Computed values

InGa3Al4P6As2 (space group Pm) by PBE+D3 → directionally averaged hole effective mass (harmonic mean) 0.225 mₑ
monoclinic SnPtSSe3 (space group Pm, #6), isolated sheet, 1-layer slab by PBE+D3(BJ) → directionally averaged hole effective mass (harmonic mean) 0.397 mₑ
Ca2SnHfO6 (space group P4mm) by PBE (remark: doubtful) → directionally averaged hole effective mass (harmonic mean) 1.661 mₑ
SnWO5 (space group Pmc21) by PBE (remark: doubtful) → directionally averaged hole effective mass (harmonic mean) 4.000 mₑ
ScGaO3 (space group R32) by LDA (remark: doubtful) → directionally averaged hole effective mass (harmonic mean) 1.337 mₑ
Cu2WS2Se2 (space group Fmm2) by LDA+U → directionally averaged hole effective mass (harmonic mean) 0.610 mₑ
orthorhombic Ge2TeSe (space group Pmc21, #26), isolated sheet, 1-layer slab by rev-vdW-DF2 → directionally averaged hole effective mass (harmonic mean) 0.218 mₑ
monoclinic Al4SnGeSi2O14 (space group Cm, #8) by r2SCAN (remark: doubtful) → directionally averaged hole effective mass (harmonic mean) 2.529 mₑ
triclinic SnGe5Si10 (space group P1, #1) by PBE → directionally averaged hole effective mass (harmonic mean) 0.144 mₑ, energy relative to the composition-weighted average of Sn3Si5 and Ge3Si5 in their Cm forms 11.75 meV per atom
MgHfTiO5 (space group Amm2) by SCAN → directionally averaged hole effective mass (harmonic mean) 2.999 mₑ
trigonal In2SeS (space group P3m1, #156) by PBE+D3 → directionally averaged hole effective mass (harmonic mean) 0.192 mₑ
trigonal MgAlInTiN4 (space group P3m1, #156) by PBEsol → directionally averaged hole effective mass (harmonic mean) 0.582 mₑ, modulus of rigidity (Hill average) 61.96 GPa, modulus of elasticity (Hill average) 165.5 GPa, maximum zone-centre vibrational frequency of the computational cell 672.8 1/cm, energy relative to the composition-weighted average of MgIn2TiN4 and MgAl2TiN4 in their P-6m2 forms 23.31 meV per atom, Poisson's ratio (Voigt–Reuss–Hill average) 0.336
monoclinic Pb5S4Se (space group C2/m, #12) by RPBE (remark: doubtful) → directionally averaged hole effective mass (harmonic mean) 0.152 mₑ
CaMgSi2O6 (space group R-3) by PBE+D4 (remark: doubtful) → directionally averaged hole effective mass (harmonic mean) 5.001 mₑ
monoclinic Mg2SnSiN4 (space group Pc, #7) by PBE → directionally averaged hole effective mass (harmonic mean) 1.868 mₑ
rhombohedral Sn2ZrTiO6 (space group R3m, #160) by revPBE+U → directionally averaged hole effective mass (harmonic mean) 0.848 mₑ, modulus of rigidity (Hill average) 26.84 GPa, modulus of elasticity (Hill average) 73.39 GPa, elastic stiffness coefficient c11 197.3 GPa, elastic stiffness coefficient c12 91.12 GPa, elastic stiffness coefficient c13 39.71 GPa
orthorhombic Al2In2P2AsSb (space group Pmm2, #25) by PBE → directionally averaged hole effective mass (harmonic mean) 0.133 mₑ, modulus of rigidity (Hill average) 31.84 GPa, modulus of elasticity (Hill average) 80.87 GPa, maximum zone-centre vibrational frequency of the computational cell 365.2 1/cm, energy relative to the composition-weighted average of In4P2AsSb and Al4P2AsSb in their Pmm2 forms 15.86 meV per atom, Poisson's ratio (Voigt–Reuss–Hill average) 0.270
monoclinic SnGeBi2Sb2Te8 (space group C2/m, #12) by rev-vdW-DF2 (remark: doubtful: the gap is so narrow that the bands may be inverted) → directionally averaged hole effective mass (harmonic mean) 0.057 mₑ
Zn6Se3Te2S (space group P1) by PBE+D3(BJ) → directionally averaged hole effective mass (harmonic mean) 0.412 mₑ
1T-SnSSe, isolated sheet, thickness of 2 layers by PBE+D3 → directionally averaged hole effective mass (harmonic mean) 0.412 mₑ
HfSn4S10 (space group C2/m), sheet, 1 layer by LDA (remark: doubtful: the k-mesh, or the interpolation on it, may be too coarse) → directionally averaged hole effective mass (harmonic mean) 0.343 mₑ
tetragonal Cs2SnCl6 (space group I4/mmm, #139) by PBEsol (remark: doubtful) → directionally averaged hole effective mass (harmonic mean) 1.656 mₑ
tetragonal Cs2AgInCl4F2 (space group I4/mmm, #139) by r2SCAN (remark: doubtful) → directionally averaged hole effective mass (harmonic mean) 0.799 mₑ
rhombohedral CsRbIn2Br3F3 (space group R3m, #160) by LDA → directionally averaged hole effective mass (harmonic mean) 1.253 mₑ
RbLuOS (space group R3m) by r2SCAN (remark: doubtful) → directionally averaged hole effective mass (harmonic mean) 0.607 mₑ
monoclinic La2YScO6 (space group Cm, #8) by r2SCAN → directionally averaged hole effective mass (harmonic mean) 2.087 mₑ
rhombohedral In2AlGaO6 (space group R3, #146) by PBE+D3(BJ) (remark: doubtful) → directionally averaged hole effective mass (harmonic mean) 1.905 mₑ
monoclinic Cd2MgZn3O6 (space group Cm, #8) by RPBE → directionally averaged hole effective mass (harmonic mean) 0.505 mₑ, energy relative to the composition-weighted average of CdZn2O3 and CdMg2O3 in their Cm forms -2.023 meV per atom
monoclinic SnGeSi18 (space group Cm, #8) by GFN1-xTB (tight binding) (remark: doubtful: the gap is so narrow that the bands may be inverted) → directionally averaged hole effective mass (harmonic mean) 0.273 mₑ
monoclinic Na4Se5S (space group Cm, #8) by LDA → directionally averaged hole effective mass (harmonic mean) 0.380 mₑ, energy relative to the composition-weighted average of Na2S3 and Na2Se3 in their Cmc21 forms 23.01 meV per atom
monoclinic InGaAl2O6 (space group Cm, #8) by PBE (remark: doubtful) → directionally averaged hole effective mass (harmonic mean) 3.594 mₑ
monoclinic HfZrSe4 (space group P21/m, #11), isolated sheet, thickness of 2 layers by LDA (remark: doubtful: the gap is so narrow that the bands may be inverted) → directionally averaged hole effective mass (harmonic mean) 0.161 mₑ